Simulation summary

GaAs/Ge(110) heterointerface
functional: HSE06 hybrid DFT
valence band offset of GaAs with respect to Ge: -0.56 eV
conduction band offset of GaAs with respect to Ge: 0.02 eV